DFT results

When the band of the bend of NH bonded to Hf and Si (the higher in wavenumber of 2 such; one mode per cell) at the reacting site after the step N-H* + HfCl4 → N-HfCl3* + HCl on Si(100)-(2×1), with one NH2 and one H on each dimer, and every NH2 on the same side of the row (1.2 nm² cell) is calculated with r2SCAN+rVV10 (remark: not checked against measurements; this method's intensities are noisy on Si and Ge, and weak ones by twofold or more; the product may have lower forms), the surface-normal component of the infrared intensity per cell is 38 km/mol. We ran rev-vdW-DF2 on the band of the Si-O stretch of OH bonded to Si (mixed with the motion of the slab's own bonds; one mode per cell) at the reacting site after the step O-H* + GaMe3 → O-GaMe2* + CH4 on (101) surface of α-cristobalite SiO2 with 4.9 Q³ silanols/nm² (1.6 nm² cell) (remark: not checked against measurements; the product may have lower forms) and found that its surface-normal component of the infrared intensity per cell is 49 km/mol.